Calculated properties

formula  system  method  remark  atoms-in-molecules (AIM) charge on Rh in the ground state [e]  Bader charge of Rh with the core hole (hole charge included) [e]  range of initial-state Rh 3d5/2 core-level shifts among like atoms (max − min) [eV]
clean Rh(111) surface  surface Rh atom (bonded to 9 Rh, and to Ti of the adsorbate; level with the adsorbate-free surface's top heavy atom; one of 2 alike) beside the adsorbed product of the step TiCl3* → TiCl2* + Cl* (earlier: TiCl4 dissociates at its bond to Cl), θ = 1.01 nm⁻²  r2SCAN on r2SCAN+rVV10 geometries  the product may have lower forms  -0.28  -0.35  0.10